{"compound": "monoclinic GaAlIn₂As₂Sb₂", "space_group": "Pm", "system": "(001)-plane biaxial strain: +3%, cell clamped out of plane", "method": "r2SCAN meta-GGA", "remark": "without LO-TO splitting", "ω_max(Γ) [cm⁻¹]": 307}
{"compound": "tetragonal zircon BiVO4", "space_group": "I41/amd", "method": "HSE06 hybrid DFT", "calculated minimum direct energy gap [eV]": 3.747}
{"compound": "ZrAl3-type Pd3In", "space_group": "I4/mmm", "system": "-1% biaxial strain in the (100) plane", "method": "r2SCAN meta-GGA", "V/N [Å^3/atom]": 15.8}
{"compound": "rhombohedral BiIn₂Se", "space_group": "R3̄m", "method": "r2SCAN meta-GGA", "lowest zone-center optical phonon frequency (negative if imaginary) [cm⁻¹]": 67.69}
{"compound": "K2NiF4-type MgRb₂F₄", "system": "uniaxially strained by +3% along [100], zero transverse strain", "method": "r2SCAN meta-GGA", "lowest zone-center optical phonon frequency (negative if imaginary) [cm⁻¹]": 80.02}
{"compound": "monoclinic Cd₂Ge₂P₃As", "space_group": "C2", "method": "WC", "E_form [eV atom⁻¹]": -0.09}
{"compound": "HfCu5Al4", "space_group": "P4/mmm", "method": "SevenNet-0 (machine-learned potential)", "remark": "doubtful: it relaxed to a cell whose proportions differ from the given one's by over 8%; without LO-TO splitting", "ω_max(Γ) [cm⁻¹]": 379}
{"compound": "monoclinic PbLi₂I₄", "space_group": "C2/m", "method": "DFT (PBEsol)", "V/N [Å^3/atom]": 36.0}
{"compound": "monoclinic Ca₄PNBr₂", "space_group": "P2/m", "method": "PET-OMAD-S (machine-learned potential)", "Hill-averaged shear modulus G_H [GPa]": 29.54, "VRH-averaged elastic modulus E [GPa]": 72.77, "VRH Poisson's ratio": 0.232, "v_L (polycrystal) [km s⁻¹]": 5.064, "transverse elastic wave velocity in the polycrystal [km s⁻¹]": 2.992, "Debye temperature from elastic constants [K]": 347.2}
{"compound": "SrMnCoAs2", "space_group": "F222", "method": "DFT (PBEsol)", "DOS within ~0.4 eV of E_F [states/eV per atom]": 0.699, "Hill-averaged shear modulus G_H [GPa]": 36.29, "VRH-averaged elastic modulus E [GPa]": 93.84, "highest Γ-point phonon frequency of the simulation cell [cm⁻¹]": 315.6, "highest spin moment of any atom [μ_B]": 1.484, "VRH Poisson's ratio": 0.293}
{"compound": "monoclinic GaAl₃Fe₂", "space_group": "C2", "method": "CHGNet 0.3.0 (machine-learned potential)", "lowest zone-center optical phonon frequency (negative if imaginary) [cm⁻¹]": 51.38}
{"compound": "monoclinic Zn₃PbTeS₃", "space_group": "Pm", "method": "r2SCAN+SOC", "calculated energy band gap [eV]": 1.41}